formula & system & method & remark & result \\
\hline
a free-standing (112) film of 8 cation layers cut from tetragonal (P42/nmc) Hf0.5Zr0.5O2 & indexed on a 3.6 × 3.6 × 5.2 Å cell, Hf and Zr in alternate planes, with 1 × (O replaced by 2 F) on each face per 37 Å² cell & one-shot HSE06 on r2SCAN+rVV10 orbitals and geometries & not checked against measurements; it may have no barrier to the lower form; only metastable; the k-mesh can miss a band edge & IP (surface with the higher vacuum level) 9.37 eV; ionisation energy I measured to the lower of the slab's two vacuum levels 9.16 eV; electron affinity Eea of the termination with the higher vacuum energy 3.63 eV; EA (lower-vacuum-level face) 3.41 eV; calculated E_gap (counting any surface states) 5.75 eV \\
unsupported (001) nanosheet comprising 6 cationic layers of t-ZrO2 (P42/nmc) & indexed in a 3.6 × 3.6 × 5.2 Å basis, double-sided NH3 adsorption, 1 per side per 26 Å² cell & r2SCAN+rVV10 & not checked against measurements; the film left that phase as it relaxed, and what it became depends on the search; sensitive to the arrangement of H; the k-mesh can miss a band edge & energy from the valence band maximum to the vacuum level (average of both surfaces) 5.39 eV; mean electron affinity of the two faces 0.87 eV; calculated E_gap (counting any surface states) 4.52 eV \\
free-standing (110) slab of monoclinic (P21/c) HfO2 with 8 cation layers & each surface carrying 3 added HCl per 38 Å² & r2SCAN+rVV10 & not checked against measurements; sensitive to the arrangement of H; the k-mesh can miss a band edge & energy from the valence band maximum to the vacuum level (average of both surfaces) 8.14 eV; mean electron affinity of the two faces 4.05 eV \\